{"formula": "La on Zr's site in a stack of monoclinic ZrO2(010) between TiN(001) electrodes with 5.5 more O per nm²", "case": "2.8 Å from the electrode's outer plane at interface 1, at a site bonded to 7 O, 9.2×10¹³ per cm²", "xc": "r2SCAN meta-GGA", "remark": "one site in one model; includes a wider rearrangement of the stack; not checked against measurements", "formation energy at the electrode's Fermi level (against double hcp La and hcp Zr) [eV]": 0.74}
{"formula": "O vacancy in a TiN(111)/orthorhombic Hf0.5Zr0.5O2/TiN(111) stack with 5.6 extra O atoms per nm²", "case": "6.3×10¹³ defects/cm² in orthorhombic Hf0.5Zr0.5O2, on sites bonded to 1 Hf and 2 Zr, 8.8 Å from the electrode's outermost atomic layer at interface 2", "xc": "HSE06 hybrid DFT", "remark": "one site in one model; includes a false magnetism of the electrode; not checked against measurements", "formation energy at the electrode's Fermi level (against O2 molecules) [eV]": 6.39, "scavenging energy to move this site's O into the electrode (negative if favourable) (between the electrode's inner atoms) [eV]": 7.48, "scavenging energy to move this site's O into the electrode (negative if favourable) (in a vacancy of N that the electrode already has) [eV]": 1.94, "energy to move this site's O to the nearer interface (negative if favourable) [eV]": 2.55}